DFT results

| Compound | Symmetry | Theory | Result |
|---|---|---|---|
| GeLa₄PS₂ | No. 10 | r²SCAN+rVV10 | worst-axis ρ_0λ 30.3 ×10⁻¹⁶ Ω m² |
| ScNi2In | Pmma | DFT-r2SCAN | worst-axis ρ_0λ 16.6 ×10⁻¹⁶ Ω m² |
| TlMn2Se4 | P2/m | r²SCAN+rVV10 | worst-axis ρ_0λ 49.5 ×10⁻¹⁶ Ω m²; degree of transport spin polarisation 100 % |
| Ag₂AlS₄Sr | No. 23 | DFT-r2SCAN | worst-axis ρ_0λ 46.0 ×10⁻¹⁶ Ω m² |
| Al₂GaPtSr | No. 107 | DFT-r2SCAN | worst-axis ρ_0λ 15.6 ×10⁻¹⁶ Ω m² |
| Ag₅Au₄Cu₂ | No. 10 | DFT-r2SCAN | worst-axis ρ_0λ 15.5 ×10⁻¹⁶ Ω m² |
| MgRh6Al5 | Immm | DFT-r2SCAN | worst-axis ρ_0λ 27.1 ×10⁻¹⁶ Ω m² |
| Cd₂MgO₆Ru | No. 14 | DFT-r2SCAN | worst-axis ρ_0λ 44.9 ×10⁻¹⁶ Ω m²; degree of transport spin polarisation 100 % |
| Ir₃Ni | No. 47 | DFT-r2SCAN | worst-axis ρ_0λ 9.26 ×10⁻¹⁶ Ω m² |
| FeSiTi₄ | No. 124 | DFT-r2SCAN | worst-axis ρ_0λ 46.8 ×10⁻¹⁶ Ω m² |
| LaPd₂Si | No. 62 | DFT-r2SCAN | worst-axis ρ_0λ 62.2 ×10⁻¹⁶ Ω m² |
| Mg₅Y₆Zn | No. 65 | DFT-r2SCAN | worst-axis ρ_0λ 18.9 ×10⁻¹⁶ Ω m² |
| Au₂Ba₂Sr | No. 127 | DFT-r2SCAN | worst-axis ρ_0λ 33.9 ×10⁻¹⁶ Ω m² |
| Ag₅MgZn₄ | No. 123 | DFT-r2SCAN | worst-axis ρ_0λ 11.6 ×10⁻¹⁶ Ω m² |
| NaLaCo4P4 | P4/mmm | DFT-r2SCAN | worst-axis ρ_0λ 19.1 ×10⁻¹⁶ Ω m²; degree of transport spin polarisation 21 % |
| Ni5GaP | P4/mmm | DFT-r2SCAN | worst-axis ρ_0λ 37.3 ×10⁻¹⁶ Ω m² |